InGaZnO4 (amorphous, low density, 4.75 g/cm³), In atom (bonded to 5 O; 3.79 Å from the defect) at an O vacancy holding two H (charge 0; as two H on metals; the missing O was bonded to 2 In, 1 Ga and 1 Zn; nearest metals Zn at 2.0 Å, Ga at 2.4 Å, In at 2.5 Å, In at 2.5 Å and Ga at 3.3 Å) | r2SCAN meta-GGA (remark: such values missed their lab check, which had only other elements; a learned potential made the glass) | ¹¹⁵In quadrupolar coupling constant C_Q: 338 MHz | EFG asymmetry parameter η: 0.20
a-In–Ga–Zn–O with cation ratio In:Ga:Zn = 4:2:3, In atom (bonded to 5 O at 2.06 to 2.24 Å), defect-free, melt-quenched sample 2 | r²SCAN with semicore states (remark: such values missed their lab check, which had only other elements; a learned potential made the glass) | ¹¹⁵In quadrupolar coupling constant C_Q: 278 MHz
amorphous In-Ga mixed oxide with a molar In-to-Ga ratio of 2:1, In atom (bonded to 6 O; 3.80 Å from the defect) at interstitial H (charge +1; as a hydroxyl; nearest metals In at 2.4 Å, In at 2.6 Å, In at 2.7 Å, In at 2.7 Å and Ga at 2.9 Å) | HSE06 on r²SCAN geometries (remark: such values missed their lab check, which had only other elements; a learned potential made the glass) | ¹¹⁵In quadrupolar coupling constant C_Q: 216 MHz
a-In–Ga–Zn–O with cation ratio In:Ga:Zn = 10:1:1, In atom (bonded to 4 O and 1 H; to 5 O without the defect; 1.99 Å from the defect) at an O vacancy holding one H (charge +1; as H on metal; the missing O was bonded to 3 In and 1 Zn; nearest metals In at 2.1 Å, In at 2.2 Å, Zn at 2.4 Å, In at 2.8 Å and In at 3.4 Å) | LAK on r²SCAN geometries (remark: such values missed their lab check, which had only other elements; a learned potential made the glass) | ¹¹⁵In quadrupolar coupling constant C_Q: 158 MHz
a-In–Ga–Zn–O with cation ratio In:Ga:Zn = 2:1:1, In atom (bonded to 5 O at 2.09 to 2.36 Å), defect-free, melt-quenched sample 3 | r2SCAN meta-GGA (remark: such values missed their lab check, which had only other elements; a learned potential made the glass) | ¹¹⁵In quadrupolar coupling constant C_Q: -149 MHz | EFG asymmetry parameter η: 0.76
a-In–Ga–Zn–O with cation ratio In:Ga:Zn = 1:1:2, In atom (bonded to 5 O; to 6 O without the defect; 3.89 Å from the defect) at interstitial H (charge -1; as a hydroxyl; nearest metals Ga at 2.5 Å, In at 2.7 Å, Ga at 2.8 Å, In at 3.0 Å and Zn at 3.1 Å) | LAK on r²SCAN geometries (remark: such values missed their lab check, which had only other elements; a learned potential made the glass; the structure isn't a minimum in HSE06; metals trap two of the electrons, and in HSE06 such forms are almost never as stable as charge +1; includes a lasting rearrangement of the glass) | ¹¹⁵In quadrupolar coupling constant C_Q: -172 MHz
a-In–Ga–Zn–O with cation ratio In:Ga:Zn = 2:1:3, In atom (bonded to 6 O; 3.34 Å from the defect) at an O vacancy (charge +2; the missing O was bonded to 2 In and 1 Zn; nearest metals Zn at 2.1 Å, In at 2.2 Å, In at 2.3 Å, In at 3.3 Å and Zn at 3.5 Å) | LAK on r²SCAN geometries (remark: such values missed their lab check, which had only other elements; a learned potential made the glass; the sign means little, as η is near 1) | ¹¹⁵In quadrupolar coupling constant C_Q: -208 MHz
a-In–Ga–Zn–O with cation ratio In:Ga:Zn = 2:3:1, In atom (bonded to 5 O; 3.86 Å from the defect) at an O vacancy holding two H (charge +2; as one H on metal and a hydroxyl; the missing O was bonded to 1 In and 2 Ga; nearest metals Ga at 2.0 Å, In at 2.0 Å, Ga at 2.5 Å, Zn at 3.5 Å and Ga at 3.5 Å) | HSE06 on r²SCAN geometries (remark: such values missed their lab check, which had only other elements; a learned potential made the glass) | ¹¹⁵In quadrupolar coupling constant C_Q: 220 MHz
amorphous In2O3, In atom (bonded to 6 O; 3.51 Å from the defect) at an O vacancy holding two H (charge 0; as two H on metals; the missing O was bonded to 4 In; nearest metals In at 2.0 Å, In at 2.1 Å, In at 2.9 Å, In at 3.2 Å and In at 3.6 Å) | r2SCAN meta-GGA (remark: such values missed their lab check, which had only other elements; a learned potential made the glass; the structure isn't a minimum in HSE06) | ¹¹⁵In quadrupolar coupling constant C_Q: -192 MHz | EFG asymmetry parameter η: 0.89
a-In–Ga–Zn–O with cation ratio In:Ga:Zn = 2:1:2, In atom (bonded to 5 O; 3.06 Å from the defect) at an O vacancy (charge +2; the missing O was bonded to 2 In and 1 Zn; nearest metals In at 2.3 Å, In at 2.4 Å, Zn at 2.8 Å, In at 2.8 Å and In at 3.1 Å) | LAK on r²SCAN geometries (remark: such values missed their lab check, which had only other elements; a learned potential made the glass) | ¹¹⁵In quadrupolar coupling constant C_Q: -228 MHz
amorphous In-Ga-Zn oxide (In:Ga:Zn = 1:1:4), In atom (with a share of the trapped electrons; neighbours O at 2.10, 2.20, 2.30 and 2.42 Å; nearest metal Zn at 2.58 Å; 3.84 Å from the defect) at interstitial H (charge -1; as a hydroxyl; nearest metals Zn at 2.4 Å, Zn at 2.5 Å, Ga at 2.5 Å, Ga at 2.8 Å and In at 3.2 Å) | r2SCAN meta-GGA (remark: such values missed their lab check, which had only other elements; a learned potential made the glass; it may ionize in a larger cell; metals trap two of the electrons, and in HSE06 such forms are almost never as stable as charge +1; includes a lasting rearrangement of the glass) | ¹¹⁵In quadrupolar coupling constant C_Q: -279 MHz | EFG asymmetry parameter η: 0.30
a-In–Ga–Zn–O with cation ratio In:Ga:Zn = 2:2:1, In atom (bonded to 6 O at 2.15 to 2.36 Å), defect-free, melt-quenched sample 7 | LAK on r²SCAN geometries (remark: such values missed their lab check, which had only other elements; a learned potential made the glass) | ¹¹⁵In quadrupolar coupling constant C_Q: 99 MHz